Simulation summary

Q: What does DFT-HSE06 give for Cu1 Na2 O2 Rb1 (space group No. 139)?
A: The theoretical bandgap energy is 3.3 eV.